Computed values

Crystal	Space group	Case	Functional	Electronic DOS in a window of about ±0.2 eV centered on the Fermi energy [states/eV per atom]	Fermi velocity averaged over the Fermi surface [10⁵ m/s]
InAu2Sb	Pm, #6	-0.75% uniaxial deformation along [010]	WC	0.403	8.947